First-principles data

crystal & case & theory & remark & mean initial-state Pt 4f core-electron binding energy shift (ΔCEBE) induced by the defect on 3 atoms lying 3.3 Å from its centre, the lower in value of 2 classes at that radius [eV] & initial-state ΔBE(Pt 4f) due to the defect (single atom, higher ΔBE of 2 site types 3.3 Å from defect center) [eV] & change in initial-state Pt 4f binding energy caused by the defect at one atom 3.5 Å from its centre [eV] \\
\hline
HfO2 (amorphous) between the (111) faces of two platinum electrodes & interstitial O (2.9 Å into the electrode from the electrode's outer plane; nearest its centre are O at 0.0 Å, Pt at 2.0 Å and Pt at 2.0 Å) in a stack & PBEsol on r²SCAN geometries & atoms' shifts narrowly missed their lab check; one small model of the interface; the stack has a lower, rebuilt form; includes a wider rearrangement of the stack & -0.05 & -0.01 & -0.04 \\